Task: estimate the PET-OMAD-S+D3(BJ) (machine-learned potential) result for Cs₂Se₄TlV (I-42m).
Answer: mean atomic volume 31.6 Å³/atom

Task: estimate the PET-OMat-S (machine-learned potential) result for BCoNSc (P4/nmm).
Answer: Voigt–Reuss–Hill shear modulus 114.0 GPa, polycrystalline Young's modulus (Hill) 289.2 GPa, elastic stiffness coefficient c11 317.8 GPa, elastic stiffness coefficient c12 126.8 GPa, elastic stiffness coefficient c13 152.0 GPa and elastic stiffness coefficient c33 394.6 GPa

Q: What does LDA give for NiSiZr (P4/nmm)?
A: The calculated electronic band gap is 0.00 eV.

Q: What does HSE06 give for the Mo₂V₉ (110) surface (C2/m) (4.0 Å slab) (remark: doubtful: it includes the strain energy of another functional's geometry)?
A: The E_surf is 2.79 J/m².